Computed values

r²SCAN gives Ru2Al3 [I4/mmm] (Os2Al3-type, uniaxial tension along [110], other stress components relaxed) (remark: past the first instability in r2SCAN) a distance between the Ru-Al neighbours that the load stretches most (at 25% tensile strain) of 2.997 Å, a distance between the Ru-Al neighbours that the load stretches most (at 27.5% tensile strain) of 3.047 Å and a distance between the Ru-Al neighbours that the load stretches most (at 30% tensile strain) of 3.097 Å.